Calculations on RbAuSeS2 (C2/c) with HSE yield a calculated direct band gap of 2.70 eV and a calculated SOC-corrected band gap of 2.47 eV.

With r²SCAN, we obtain for Ag8Zn4Sc3MoF28 (Pm) a theoretical density of 5.12 g/cc, an energy relative to competing phases of 49 meV per atom and a cohesive energy of the solid of 4.14 eV per atom.